First-principles data

Crystal & Space group & System & Functional & Calculated widest band gap in the vicinity of the Fermi level [eV] & Calculated occupied-unoccupied gap [eV] \\
\hline
triclinic Cd$_{3}$Pb$_{3}$S$_{5}$Se & #1 & neutral S-on-Pb antisite defect (SPb) (site 2 of 3), periodic cell with 24 atoms & rev-vdW-DF2 & 1.106 & 1.106 \\